RPBE on rescaled r2SCAN geometries run on Mo (space group Im-3m), interstitial I, under 1 bar of I2, if no compound forms (remark: not checked against measurements; the small cell strains the interstitial, raising its energy) finished: log₁₀ solubility of I (I/host atomic ratio) at 100 °C = -148.6, log₁₀ solubility of I (I/host atomic ratio) at 400 °C = -84.3, log₁₀ solubility of I (I/host atomic ratio) at 800 °C = -54.4
LAK on r2SCAN geometries run on a-In-Ga-O (cation ratio In:Ga = 1:1), O atom (bonded to 2 In and 1 Ga at 1.97 to 2.06 Å), undefected host, quenched structure no. 5 (remark: such values missed their lab check; a learned potential made the glass) finished: nuclear quadrupole coupling constant C_Q of ¹⁷O = 3.82 MHz
HSE06 run on AlN (aluminum nitride), calcium on the aluminum site (CaAl), charge 0, spin 1/2, about Cs symmetry, nucleus: Al with 4 N at 1.87 to 1.90 Å, 4.53 Å from the atom with the most spin, mean of 2 alike finished: aluminum-27 nuclear quadrupole coupling eQV_zz/h = -2.70 MHz, EFG asymmetry parameter η = 0.53, integrated spin magnetization in the atom's Voronoi volume = 0.005 electrons, PAW-sphere p spin population of the atom = 0.003 electrons, integrated d spin density inside the atomic PAW sphere = 0.002 electrons
LAK on r2SCAN geometries run on amorphous In-Ga-Zn oxide (In:Ga:Zn = 1:3:2), In atom (neighbours O at 2.12, 2.14, 2.20, 2.20, 2.21 and 2.25 Å; nearest metal In at 3.19 Å; 5.07 Å from the defect) at an O vacancy with one H 4.2 Å away (charge 0; as H on metal; the missing O was bonded to 2 In and 1 Ga; the metals nearest to the vacant site are Ga at 1.9 Å, Zn at 1.9 Å, Zn at 2.3 Å, In at 3.1 Å and Ga at 3.8 Å) (remark: a learned potential made the glass; this form is never the stable one in HSE06) finished: s-projected atomic spin population (PAW sphere) = 0.003 electrons, atomic p spin population (PAW sphere) = 0.002 electrons, d contribution to the atomic spin moment inside the PAW sphere = 0.001 electrons
HSE06 on r2SCAN geometries run on a-In-Ga-O (cation ratio In:Ga = 1:5), O atom (bonded to 1 In and 2 Ga; 3.09 Å from the defect) at an O vacancy (charge 0; the missing O was bonded to 4 Ga; nearest metals Ga at 1.9 Å, Ga at 1.9 Å, Ga at 2.4 Å, Ga at 2.8 Å and Ga at 3.1 Å) (remark: such values missed their lab check; a learned potential made the glass; includes a lasting rearrangement of the glass) finished: nuclear quadrupole coupling constant C_Q of ¹⁷O = 5.20 MHz
r2SCAN on r2SCAN+rVV10 geometries run on amorphous TiSi2O6, one CO molecule, at one cell's bottleneck, in a ring of 3 Ti, 3 Si and 6 O atoms, centred 2.06 Å from the nearest atom of the undisturbed glass, closest contact C to O 2.52 Å (remark: not checked against measurements; a learned potential made the glass) finished: percolation barrier for permeation through the glass, measured from the free gas = 1.26 eV, diffusion barrier (highest point on the lowest-barrier path through the glass, relative to the lowest-energy site) = 1.34 eV
r2SCAN ΔSCF on r2SCAN+rVV10 geometries run on Ru(0001), with a full layer of H in fcc hollows, Ta atom (in C16H40N4Ta, which has no bond to the surface; bonded to 4 N) of reacted Ta(NtBu)(NEt2)3 (turned into C16H40N4Ta (with H from the slab, with no bond to the surface)), coverage 0.63 per nm² (remark: its lab check passed, but had no case like this; its calibration, in a metal, may not carry over; other products may be lower; a charge-transfer final state, so the main line may lie higher; less sure for a transition metal in a compound) finished: Ta 4f7/2 binding energy (referenced to the Fermi level, calibrated to one measured line) = 24.90 eV
r²SCAN run on AlAs (aluminum arsenide), beryllium–vacancy complex (BeAl–VAs), charge -1, Cs symmetry, local vibrational mode: the highest of 3 finished: harmonic frequency ω = 549 cm-1, harmonic vibrational frequency (64-site supercell, single k-point) = 546 cm-1
r2SCAN on HSE06 geometries run on monoclinic hafnium oxide, calcium–lithium complex (Ca_Hf–Li_i), charge 0, spin 1/2, about C1 symmetry, nucleus: Hf with 7 O at 2.05 to 2.20 Å, 3.52 Å from the atom with the most spin (remark: this charge is never the stable one) finished: integrated spin magnetization in the atom's Voronoi volume = -0.004 electrons
DD-RSH-CAM run on ordered AlSb0.125As0.875 (space group F-43m), hydrogen on the arsenic site (HAs), ordered alloy, 24g site, 4 Al neighbours at a mean 2.47 Å (remark: a charge may not be stable) finished: lowest stable charge state = -2 e
HSE06-D3(BJ)//r2SCAN+rVV10 run on α-cristobalite SiO2(101) with 4.9 single silanols per nm², reaction O-H* + SbI3 → O-SbI2* + HI (first ligand exchange), 1.63 nm² cell (remark: r2SCAN+rVV10 missed its lab check on barriers; a higher saddle may lie on the way) finished: transition-state energy relative to the adsorbed state = 1.00 eV, transition state energy with respect to the isolated reactants = -0.03 eV, E_b,rev referenced to the adsorbed products = 0.15 eV, overall energy barrier including desorption (largest rise from any state to a later one) = 1.34 eV
r²SCAN run on α-alumina, carbon–carbon complex (CO–CO), charge +1, C1 symmetry, atom: the other of the defect's two C, with 1 C, 3 Al and 1 O as neighbours finished: highest single-atom vibrational wavenumber with all other atoms frozen = 1114 cm-1, ν̃_E (intermediate-stiffness axis, all other atoms fixed) = 657 cm-1, lowest principal Einstein frequency of the atom with the rest of the lattice held fixed = 489 cm-1
RPBE//rev-vdW-DF2 run on the reaction SiH3Cl* → SiH3* + Cl* on Si-terminated NiSi2(111) precovered with 15.6 Si per nm², 1.15 nm² cell (remark: the reactant is unbound in this method, so this means little) finished: activation energy from the adsorbed reactant = 0.94 eV
PBEsol run on Mn substituting for Co at the Σ3 (112)[1-10] symmetric tilt grain boundary in fluorite CoSi2, one solute atom per 1.04 nm² (remark: not checked against measurements) finished: E_seg,min (from a substitutional site in bulk CoSi2, negative if bound) = -0.67 eV
r2SCAN on HSE06 geometries run on zircon-type hafnium silicate, phosphorus–silicon complex (PSi–SiHf), charge 0, spin 1/2, about C1 symmetry, nucleus: Hf with 8 O at 2.11 to 2.26 Å, 6.21 Å from the atom with the most spin finished: integrated spin magnetization in the atom's Voronoi volume = 0.001 electrons
r2SCAN+rVV10 run on freestanding (010)-oriented HfO2 thin film 6 cation layers thick, cut from the ferroelectric orthorhombic Pca2_1 phase, c is the polar axis, 2×1 cell, bare, 2 Al substituting Hf plus 1 missing O per 53 Å² cell, in the film's middle layers (remark: not checked against measurements; the doped film is only metastable) finished: mean change on doping in the bond vectors of cation layer 1, counted from the face with the higher vacuum level before doping = 0.03 Å, mean change on doping in the bond vectors of cation layer 2, counted from the face with the higher vacuum level before doping = 0.12 Å, mean change on doping in the bond vectors of cation layer 3, counted from the face with the higher vacuum level before doping = 0.25 Å, mean change on doping in the bond vectors of cation layer 4, counted from the face with the higher vacuum level before doping = 0.53 Å, mean change on doping in the bond vectors of cation layer 5, counted from the face with the higher vacuum level before doping = 0.32 Å, mean change on doping in the bond vectors of cation layer 6, counted from the face with the higher vacuum level before doping = 0.11 Å